Simulation summary

| Crystal | Space group | System | Theory | Remark | Result |
|---|---|---|---|---|---|
| ordered CsMg₀.₅Cd₀.₅Sb₀.₂₅As₀.₇₅ | Fmm2 | - | PBEsol | - | directional harmonic mean hole mass ⟨1/m_h*⟩⁻¹ 0.443 m₀; shear modulus (VRH average) 14.09 GPa; Hill Young's modulus E_H 34.27 GPa; maximum phonon frequency at Γ (simulation cell) 244.6 cm^-1; energy of mixing ΔE_mix (reference states: Cs₂MgCdAs₂ and Cs₂MgCdSb₂, both in space group P4̄m2) 8.417 meV/atom; Poisson's ratio (Hill) 0.216 |
| CaCuLaTe₃ | P2₁/m | - | r2SCAN+rVV10 | doubtful | directional harmonic mean hole mass ⟨1/m_h*⟩⁻¹ 0.638 m₀ |
| Zr2NbVO8F2 | Cm | - | r²SCAN | doubtful | directional harmonic mean hole mass ⟨1/m_h*⟩⁻¹ 6.042 m₀ |
| Ir₂NbSb₂Y | Pmn2₁ | - | rVV10 | - | directional harmonic mean hole mass ⟨1/m_h*⟩⁻¹ 0.546 m₀ |
| Al₃BGaInP₆ | Cm | - | PBEsol | - | directional harmonic mean hole mass ⟨1/m_h*⟩⁻¹ 0.394 m₀ |
| BiSbSe2Te | R3m | sheet, 1 layer | r2SCAN+D3(BJ) | - | directional harmonic mean hole mass ⟨1/m_h*⟩⁻¹ 0.486 m₀ |
| Mo2SSeTe2 | Cm | sheet, 2 layers | r2SCAN+D3(BJ) | - | directional harmonic mean hole mass ⟨1/m_h*⟩⁻¹ 2.498 m₀ |
| Ga6P5As | C2 | - | r²SCAN | - | directional harmonic mean hole mass ⟨1/m_h*⟩⁻¹ 0.212 m₀; shear modulus (VRH average) 56.13 GPa; Hill Young's modulus E_H 138.0 GPa; Poisson's ratio (Hill) 0.230; estimated Vickers hardness (empirical correlation) 8.476 GPa; polycrystalline longitudinal sound velocity 6.066 km/s |
| Cl₄CrI₂V | C2/m | - | r2SCAN+rVV10 | not the ground state; doubtful | directional harmonic mean hole mass ⟨1/m_h*⟩⁻¹ 4.028 m₀ |
| ordered ZnS₀.₄Te₀.₆ | I4̄m2 | - | r²SCAN | - | directional harmonic mean hole mass ⟨1/m_h*⟩⁻¹ 0.296 m₀ |
| ClH₂La | R3̄m | ultrathin sheet, number of layers: 1 | r2SCAN+D3(BJ) | - | directional harmonic mean hole mass ⟨1/m_h*⟩⁻¹ 0.345 m₀ |
| S₂Sb₂Te | R3̄m | - | rev-vdW-DF2 | doubtful | directional harmonic mean hole mass ⟨1/m_h*⟩⁻¹ 0.437 m₀ |
| Sr4Pb4S4Te3Se | R3m | - | WC | - | directional harmonic mean hole mass ⟨1/m_h*⟩⁻¹ 0.481 m₀ |
| AgAuS₄SnSr | C2 | - | r²SCAN | - | directional harmonic mean hole mass ⟨1/m_h*⟩⁻¹ 0.471 m₀; shear modulus (VRH average) 9.83 GPa; Hill Young's modulus E_H 26.83 GPa; energy of mixing ΔE_mix (reference states: SrAu₂SnS₄ and SrAg₂SnS₄, both in space group I222) 3.621 meV/atom; Poisson's ratio (Hill) 0.365; polycrystalline longitudinal sound velocity 2.952 km/s |
| Y2S2Se | Immm | - | GLLB-SC | doubtful | directional harmonic mean hole mass ⟨1/m_h*⟩⁻¹ 0.523 m₀ |
| BaCl₂H | P2/m | - | rSCAN | doubtful | directional harmonic mean hole mass ⟨1/m_h*⟩⁻¹ 1.382 m₀ |
| BaSr3Mg2S4Br4 | Amm2 | - | PBEsol | doubtful | directional harmonic mean hole mass ⟨1/m_h*⟩⁻¹ 0.746 m₀ |
| Al₂As₄B₄PSb | Cm | - | HSE06 | - | directional harmonic mean hole mass ⟨1/m_h*⟩⁻¹ 0.252 m₀; shear modulus (VRH average) 81.61 GPa; Hill Young's modulus E_H 195.9 GPa; maximum phonon frequency at Γ (simulation cell) 670.6 cm^-1; energy of mixing ΔE_mix (reference states: AlB₂PAs₂ and AlB₂SbAs₂, both in space group Imm2) 16.86 meV/atom; Poisson's ratio (Hill) 0.200 |
| Ca4S3OCl4 | C2 | - | r2SCAN+D3(BJ) | doubtful | directional harmonic mean hole mass ⟨1/m_h*⟩⁻¹ 2.167 m₀ |
| I₂NbSSe | P1̄ | ultrathin sheet, 2L | r2SCAN+D3(BJ) | - | directional harmonic mean hole mass ⟨1/m_h*⟩⁻¹ 1.557 m₀ |
| In3AlPAs3 | Pmm2 | - | PBEsol | doubtful: the gap is so narrow that the bands may be inverted | directional harmonic mean hole mass ⟨1/m_h*⟩⁻¹ 0.060 m₀ |
| CdZn3Se3Te | R3m | - | HSE06 | - | directional harmonic mean hole mass ⟨1/m_h*⟩⁻¹ 0.292 m₀ |
| ordered W₀.₅Mo₀.₅S₀.₅Te₁.₅ | P2₁/m | - | GLLB-SC | - | directional harmonic mean hole mass ⟨1/m_h*⟩⁻¹ 2.186 m₀ |
| Cl₄LiTl | C2/m | - | HSE06+D3 | doubtful | directional harmonic mean hole mass ⟨1/m_h*⟩⁻¹ 1.508 m₀ |
| Cd3Zn3S2TeSe3 | Pm | - | PBEsol | - | directional harmonic mean hole mass ⟨1/m_h*⟩⁻¹ 0.200 m₀; energy of mixing ΔE_mix (reference states: Cd₃Zn₃S₂Se₄ and Cd₃Zn₃S₂Te₄, both in space group Pm) -8.970 meV/atom |
| NaBTiO4 | I-4 | - | PBEsol | doubtful | directional harmonic mean hole mass ⟨1/m_h*⟩⁻¹ 3.352 m₀ |
| ordered Mg₀.₅Cd₀.₅Te | Cm | - | r²SCAN | - | directional harmonic mean hole mass ⟨1/m_h*⟩⁻¹ 0.344 m₀; shear modulus (VRH average) 13.89 GPa; Hill Young's modulus E_H 37.27 GPa; Poisson's ratio (Hill) 0.342; polycrystalline longitudinal sound velocity 3.498 km/s; polycrystalline transverse sound velocity 1.715 km/s |
| AgBC₄N₄ (silver tetracyanoborate) | P4̄3m | - | PBEsol | doubtful | directional harmonic mean hole mass ⟨1/m_h*⟩⁻¹ 3.955 m₀ |
| chalcopyrite zinc germanium nitride | - | - | WC | - | directional harmonic mean hole mass ⟨1/m_h*⟩⁻¹ 0.402 m₀ |
| ordered BeMg₀.₅Zn₀.₅Ge₂N₄ | Pm | - | PBEsol | - | directional harmonic mean hole mass ⟨1/m_h*⟩⁻¹ 0.902 m₀; energy of mixing ΔE_mix (reference states: BeZnGe₂N₄ and BeMgGe₂N₄, both in space group Ama2) 0.336 meV/atom |
| SrCa3Zn4O8 | Pm | - | PBEsol | doubtful | directional harmonic mean hole mass ⟨1/m_h*⟩⁻¹ 1.314 m₀ |
| GeMg₂Se₄ | I4̄2m | - | r²SCAN | doubtful | directional harmonic mean hole mass ⟨1/m_h*⟩⁻¹ 1.375 m₀ |